Simulation summary

Calculations on an O atom (bonded to 2 Ga and 1 Zn; 3.58 Å from the defect) at interstitial H (charge +1; as a hydroxyl; nearest metals Ga at 2.4 Å, Zn at 2.6 Å, In at 2.7 Å, Ga at 3.2 Å and Zn at 3.3 Å) in InGaZnO$_4$ in a low-density amorphous state at 4.75 g/cm³ with r2SCAN (remark: such values missed their lab check; a learned potential made the glass; includes a lasting rearrangement of the glass; the sign means little, as η is near 1) yield a ¹⁷O quadrupolar coupling constant C_Q of 4.50 MHz and an electric field gradient asymmetry parameter of 0.91. With HSE06 on r2SCAN geometries, we obtain for an O atom (neighbours Ga at 1.88 Å (which has 5 O), Ga at 1.88 Å (5 O), Ga at 1.93 Å (5 O); 3.79 Å from the defect) at interstitial H (charge -1; as H on metal; nearest metals Ga at 1.6 Å, Ga at 2.1 Å, Ga at 2.5 Å, Ga at 3.0 Å and Ga at 3.7 Å) in Ga-Zn-O in the amorphous phase (Ga:Zn at. ratio 5:1) (remark: such values missed their lab check; a learned potential made the glass; usually not the lowest form at this charge; includes a lasting rearrangement of the glass) a ¹⁷O quadrupolar coupling constant C_Q of 4.53 MHz and an electric field gradient asymmetry parameter of 0.37. With LAK on r2SCAN geometries, we obtain for an O atom (bonded to 2 In and 2 Zn at 1.92 to 2.41 Å) in amorphous In-Ga-Zn-O (In:Ga:Zn = 2:1:3) (quenched, defect-free, sample ID 3) (remark: such values missed their lab check; a learned potential made the glass) a ¹⁷O quadrupolar coupling constant C_Q of -3.96 MHz. With HSE06 on r2SCAN geometries, we obtain for an O atom (bonded to 2 In and 1 Ga; 3.08 Å from the defect) at an O vacancy (charge 0; the missing O was bonded to 1 In and 2 Ga; nearest metals In at 1.5 Å, Ga at 1.9 Å, In at 3.2 Å, Ga at 3.2 Å and Ga at 3.4 Å) in In-Ga-O in the amorphous phase (In:Ga at. ratio 2:1) (remark: such values missed their lab check; a learned potential made the glass; includes a lasting rearrangement of the glass) a ¹⁷O quadrupolar coupling constant C_Q of 4.80 MHz. Calculations on an O atom (bonded to 1 In and 2 Zn; 3.15 Å from the defect) at interstitial H (charge -1; as a hydroxyl; nearest metals Zn at 2.5 Å, Zn at 2.6 Å, Zn at 2.6 Å, In at 2.7 Å and In at 2.7 Å) in In-Zn-O in the amorphous phase (In:Zn at. ratio 1:2) with r2SCAN (remark: such values missed their lab check; a learned potential made the glass; it may ionize in a larger cell; metals trap two of the electrons, and in HSE06 such forms are almost never as stable as charge +1; includes a lasting rearrangement of the glass) yield a ¹⁷O quadrupolar coupling constant C_Q of 4.81 MHz and an electric field gradient asymmetry parameter of 0.10. With HSE06 on r2SCAN geometries, we obtain for an O atom (bonded to 1 Ga and 2 Zn; to 1 In, 1 Ga and 1 Zn without the defect; 1.70 Å from the defect) at an O vacancy (charge +2; the missing O was bonded to 1 Ga and 3 Zn; nearest metals Zn at 2.0 Å, Zn at 2.1 Å, Zn at 2.1 Å, Ga at 2.5 Å and Zn at 3.2 Å) in amorphous In-Ga-Zn-O (In:Ga:Zn = 1:3:6) (remark: such values missed their lab check; a learned potential made the glass) a ¹⁷O quadrupolar coupling constant C_Q of -5.62 MHz. With LAK on r2SCAN geometries, we obtain for an O atom (bonded to 3 Ga at 1.83 to 1.96 Å) in non-crystalline Ga$_2$O$_3$ (quenched, defect-free, sample ID 7) (remark: such values missed their lab check; a learned potential made the glass) a ¹⁷O quadrupolar coupling constant C_Q of 5.84 MHz. With HSE06 on r2SCAN geometries, we obtain for an O atom (bonded to 3 In and 1 Zn; 3.11 Å from the defect) at interstitial H (charge -1; as H on metal; nearest metals In at 1.7 Å, In at 1.8 Å, In at 2.7 Å, Zn at 3.4 Å and Zn at 3.6 Å) in In-Zn-O in the amorphous phase (In:Zn at. ratio 5:1) (remark: such values missed their lab check; a learned potential made the glass; usually not the lowest form at this charge; the sign means little, as η is near 1) a ¹⁷O quadrupolar coupling constant C_Q of 1.20 MHz. Calculations on an O atom (bonded to 2 In and 1 Ga; 3.41 Å from the defect) at an O vacancy (charge +2; the missing O was bonded to 1 In, 1 Ga and 1 Zn; nearest metals In at 2.2 Å, Ga at 2.5 Å, Zn at 2.7 Å, Zn at 2.7 Å and In at 3.5 Å) in amorphous In-Ga-Zn-O (In:Ga:Zn = 3:2:1) with HSE06 on r2SCAN geometries (remark: such values missed their lab check; a learned potential made the glass) yield a ¹⁷O quadrupolar coupling constant C_Q of 6.05 MHz. With LAK on r2SCAN geometries, we obtain for an O atom (bonded to 2 In and 1 Ga at 1.82 to 2.14 Å) in amorphous In-Ga-Zn-O (In:Ga:Zn = 4:1:1) (quenched, defect-free, sample ID 7) (remark: such values missed their lab check; a learned potential made the glass) a ¹⁷O quadrupolar coupling constant C_Q of 4.30 MHz. Calculations on an O atom (bonded to 2 In and 1 Zn; 3.93 Å from the defect) at an O vacancy holding two H (charge 0; as two H on metals; the missing O was bonded to 4 Zn; nearest metals Zn at 1.9 Å, Zn at 1.9 Å, Zn at 1.9 Å, Zn at 2.2 Å and Ga at 3.5 Å) in amorphous In-Ga-Zn-O (In:Ga:Zn = 5:1:6) with r2SCAN (remark: such values missed their lab check; a learned potential made the glass) yield a ¹⁷O quadrupolar coupling constant C_Q of 4.09 MHz and an electric field gradient asymmetry parameter of 0.20. Calculations on an O atom (bonded to 3 In and 1 Zn at 2.10 to 2.22 Å) in In-Zn-O in the amorphous phase (In:Zn at. ratio 2:1) (quenched, defect-free, sample ID 3) with r2SCAN with semicore states (remark: such values missed their lab check; a learned potential made the glass) yield a ¹⁷O quadrupolar coupling constant C_Q of -2.34 MHz.